| formula | space group | theory | result |
|---|---|---|---|
| RuNb | P4/mmm | DFT (r2SCAN) | average QTAIM charge of Nb 1.14 e; average QTAIM charge of Ru -1.14 e |
| Cs3Cr2Se4 | C2/c | r2SCAN+rVV10 | average QTAIM charge of Cs 0.77 e; average QTAIM charge of Cr 1.09 e; average QTAIM charge of Se -1.12 e |
| Ta2Be3Al | P63/mmc | DFT (r2SCAN) | average QTAIM charge of Ta 0.09 e; average QTAIM charge of Be 0.24 e; average QTAIM charge of Al -0.90 e |
| C12H9Cl2NO4 | P-1 | r2SCAN+rVV10 | average QTAIM charge of C 0.39 e; average QTAIM charge of H 0.21 e; average QTAIM charge of O -1.20 e; average QTAIM charge of N -1.37 e; average QTAIM charge of Cl -0.23 e |
| NiSbAsO6 | P-31c | r2SCAN+U | average QTAIM charge of Ni 1.44 e; average QTAIM charge of Sb 3.07 e; average QTAIM charge of As 2.86 e; average QTAIM charge of O -1.23 e |
| ordered Ca4Sb2.5P0.5 | I-4 | r2SCAN+rVV10 | average QTAIM charge of Ca 1.38 e; average QTAIM charge of Sb -1.81 e; average QTAIM charge of P -2.04 e |
| Ag3PdCa4 | P4/mmm | DFT (r2SCAN) | average QTAIM charge of Ca 1.34 e; average QTAIM charge of Pd -1.50 e; average QTAIM charge of Ag -1.28 e |
| AlZnCuPt | F-43m | DFT (r2SCAN) | average QTAIM charge of Pt -2.17 e; average QTAIM charge of Cu -0.23 e; average QTAIM charge of Zn 0.46 e; average QTAIM charge of Al 1.94 e |